{"formula": "trigonal AlSiCN", "sg": "#156", "case": "at a pressure of 8 GPa", "xc": "DFT (LDA)", "volume [Å^3/atom]": 10}
{"formula": "Ga2PN", "sg": "P4/mmm", "case": "-2.4% biaxial strain in the (001) plane", "xc": "OFR2", "volume [Å^3/atom]": 13}
{"formula": "cubic Al3BN4", "sg": "#215", "case": "at a pressure of 3 GPa", "xc": "PET-OMAD-S (machine-learned potential)", "volume [Å^3/atom]": 9}
{"formula": "tetragonal Mg4RhZn", "sg": "#123", "xc": "DFT-PBEsol", "volume [Å^3/atom]": 18}
{"formula": "tetragonal InGaN2", "sg": "#115", "xc": "DFT (r2SCAN)", "volume [Å^3/atom]": 13}
{"formula": "HfTiSi2", "sg": "Pmn21", "xc": "PET-MAD-S 1.6 (machine-learned potential)", "volume [Å^3/atom]": 16}
{"formula": "trigonal LiGeP", "sg": "#156", "xc": "vdW-DF3-opt1", "volume [Å^3/atom]": 19}
{"formula": "Au3Sn2Pb", "sg": "R32", "xc": "HSE12", "volume [Å^3/atom]": 24}
{"formula": "tetragonal Sc2NiTl", "sg": "#123", "xc": "MACE-MPA-0 (machine-learned potential)", "volume [Å^3/atom]": 20}
{"formula": "Z phase (TaCrN)", "xc": "DFT-PBEsol", "volume [Å^3/atom]": 11}
{"formula": "tetragonal Ba2HfZrO6", "sg": "#123", "xc": "DFT-PBEsol", "volume [Å^3/atom]": 15}
{"formula": "cubic MgTlInZnF6", "sg": "#216", "xc": "PET-MAD-S 1.6 (machine-learned potential)", "volume [Å^3/atom]": 14}